At the r2SCAN+rVV10 level, C16H18O4 (P-1) shows an energy of formation of -0.24 eV per atom.
According to r²SCAN, Fe3Pd12Cu (P4/mmm) has an energy of formation of -0.13 eV per atom.
At the r²SCAN level, Pd12MoMg3 (P4/mmm) shows an energy of formation of -0.37 eV per atom.
At the r2SCAN+rVV10 level, Nb2Se (P4/nmm) shows an energy of formation of -0.63 eV per atom.
According to r²SCAN, GaZr6C4 (Cmcm) has an energy of formation of -0.92 eV per atom.
According to r2SCAN+rVV10, U3BiRb3Se8 (R-3m) has an energy of formation of -1.44 eV per atom.
According to r²SCAN, Ba2Ag5Au3 (Ibam) has an energy of formation of -0.36 eV per atom.
At the r²SCAN level, SrMg2IrGa (P4/mmm) shows an energy of formation of -0.41 eV per atom.